r2SCAN with HSE06 band edges gives a missing Bi atom in HoPdBi [F4̄3m, no. 216] a no. of unpaired electrons for defect charge +1 of 0.00 and a no. of unpaired electrons for defect charge 0 of 1. r2SCAN with HSE06 band edges gives a N substitutional on S in NaErS₂ [R3̄m, no. 166] a no. of unpaired electrons for defect charge +2 of 1, a no. of unpaired electrons for defect charge +1 of 0.00, a no. of unpaired electrons for defect charge 0 of 1 and a no. of unpaired electrons for defect charge -1 of 0.00. r2SCAN+rVV10 with HSE06 band edges predicts that a Co substitutional on Zn in ZnInGeAs₃ [Cm, no. 8] has a no. of unpaired electrons for defect charge 0 of 3. r2SCAN with HSE06 band edges predicts that a K substitutional on Y in cubic Y₂O₃ (8a position with (x, y, z) = (0, 0, 0)) (remark: further charges may be stable) has a no. of unpaired electrons for defect charge -1 of 1 and a no. of unpaired electrons for defect charge -2 of 0.00. r2SCAN with HSE06 band edges gives a missing N atom in SrMg₃TiN₄ [I4₁/a, no. 88] (site (0.08, 0.08, 0.69), multiplicity 16, Wyckoff letter f) a no. of unpaired electrons for defect charge +3 of 0.00, a no. of unpaired electrons for defect charge +2 of 1, a no. of unpaired electrons for defect charge +1 of 0.00, a no. of unpaired electrons for defect charge 0 of 1 and a no. of unpaired electrons for defect charge -1 of 0.00. r2SCAN+rVV10 with HSE06 band edges predicts that the H interstitial in Na₄HgP₂ [R3̄m, no. 166] has a no. of unpaired electrons for defect charge +1 of 0.00, a no. of unpaired electrons for defect charge 0 of 1 and a no. of unpaired electrons for defect charge -1 of 0.00. r2SCAN+rVV10 with HSE06 band edges predicts that a Sb substitutional on Sn in Cu₂CdSnTe₂S₂ [Fmm2, no. 42] has a no. of unpaired electrons for defect charge +1 of 0.00, a no. of unpaired electrons for defect charge 0 of 1 and a no. of unpaired electrons for defect charge -1 of 0.00. r2SCAN with HSE06 band edges gives Co on Mg's site in MgCdSi2P4 [I-4] a no. of unpaired electrons for defect charge +1 of 2, a no. of unpaired electrons for defect charge 0 of 3 and a no. of unpaired electrons for defect charge -1 of 2. r2SCAN with HSE06 band edges predicts that a missing Na atom in Na₃As [P6₃/mmc, no. 194] (4f (1/3, 2/3, z) with z = 0.58) (remark: further charges may be stable) has a no. of unpaired electrons for defect charge 0 of 1 and a no. of unpaired electrons for defect charge -1 of 0.00. r2SCAN with HSE06 band edges predicts that Al on Hf's site in BaHfSi3O9 [P-6c2] (remark: further charges may be stable) has a no. of unpaired electrons for defect charge 0 of 1 and a no. of unpaired electrons for defect charge -1 of 0.00. r2SCAN+rVV10 with HSE06 band edges predicts that a Mo substitutional on In in zinc-blende InP has a no. of unpaired electrons for defect charge +1 of 2 and a no. of unpaired electrons for defect charge -1 of 0.00. r2SCAN with HSE06 band edges gives a C substitutional on N in Mg₂VN₃ [Cmc2₁, no. 36] (4a position with (x, y, z) = (0, 0.36, 0.13)) a no. of unpaired electrons for defect charge +3 of 0.00, a no. of unpaired electrons for defect charge +1 of 0.00, a no. of unpaired electrons for defect charge 0 of 1 and a no. of unpaired electrons for defect charge -1 of 0.00. r2SCAN with HSE06 band edges gives a missing Si atom in 15R-SiC (3a position with (x, y, z) = (0, 0, 0.27)) a no. of unpaired electrons for defect charge +2 of 0.00, a no. of unpaired electrons for defect charge +1 of 1, a no. of unpaired electrons for defect charge 0 of 0.00, a no. of unpaired electrons for defect charge -1 of 3 and a no. of unpaired electrons for defect charge -2 of 2. r2SCAN with HSE06 band edges gives the H interstitial in ilmenite-type MgGeO₃ a no. of unpaired electrons for defect charge +1 of 0.00, a no. of unpaired electrons for defect charge 0 of 1 and a no. of unpaired electrons for defect charge -1 of 0.00. r2SCAN with HSE06 band edges predicts that P on Si's site in Ca3Al3NbSi2O14 [P321] has a no. of unpaired electrons for defect charge +1 of 0.00, a no. of unpaired electrons for defect charge 0 of 1 and a no. of unpaired electrons for defect charge -1 of 0.00. r2SCAN with HSE06 band edges predicts that P on the Ga site in CuAu-ordered In₀.₅Ga₀.₅P [P4̄m2, no. 115] has a no. of unpaired electrons for defect charge +2 of 0.00, a no. of unpaired electrons for defect charge +1 of 1, a no. of unpaired electrons for defect charge 0 of 0.00 and a no. of unpaired electrons for defect charge -1 of 1. r2SCAN+rVV10 with HSE06 band edges gives a missing H atom in C₂H₄K₂N₂O₅ [P2₁/c, no. 14] (at (0.41, 0.15, 1.01) on a 4e lattice site) a no. of unpaired electrons for defect charge +1 of 0.00, a no. of unpaired electrons for defect charge 0 of 1 and a no. of unpaired electrons for defect charge -1 of 0.00. r2SCAN with HSE06 band edges gives a Cl substitutional on O in Bi₂Pt₂O₇ pyrochlore (site (0.42, 0.12, 0.12), multiplicity 48, Wyckoff letter f) (remark: further charges may be stable) a no. of unpaired electrons for defect charge +1 of 0.00 and a no. of unpaired electrons for defect charge 0 of 1. r2SCAN+rVV10 with HSE06 band edges gives Li on the In site in orthorhombic LiInSe₂ a no. of unpaired electrons for defect charge 0 of 0.00, a no. of unpaired electrons for defect charge -1 of 1 and a no. of unpaired electrons for defect charge -2 of 0.00. r2SCAN with HSE06 band edges gives a C substitutional on N in ordered In₀.₅Ga₀.₅N [I4̄2d, no. 122] a no. of unpaired electrons for defect charge +3 of 2, a no. of unpaired electrons for defect charge 0 of 1 and a no. of unpaired electrons for defect charge -1 of 0.00. r2SCAN with HSE06 band edges predicts that a Pb substitutional on In in bixbyite In₂O₃ (24d: 0.28, 0, 0.25) (remark: further charges may be stable) has a no. of unpaired electrons for defect charge +1 of 0.00 and a no. of unpaired electrons for defect charge 0 of 1. r2SCAN with HSE06 band edges predicts that N on O's site in BaAg2MgV2O8 [P-3] (site 6g at 0.09 0.33 0.68) has a no. of unpaired electrons for defect charge +3 of 0.00, a no. of unpaired electrons for defect charge +2 of 1, a no. of unpaired electrons for defect charge 0 of 1 and a no. of unpaired electrons for defect charge -1 of 0.00. r2SCAN with HSE06 band edges predicts that interstitial Hf in Hf7ZrO16 [P1] has a no. of unpaired electrons for defect charge +4 of 0.00, a no. of unpaired electrons for defect charge +3 of 1, a no. of unpaired electrons for defect charge +2 of 0.00, a no. of unpaired electrons for defect charge +1 of 1 and a no. of unpaired electrons for defect charge 0 of 0.00. r2SCAN with HSE06 band edges gives a native vanadium interstitial in CaV₂O₆ [C2/m, no. 12] a no. of unpaired electrons for defect charge -1 of 4.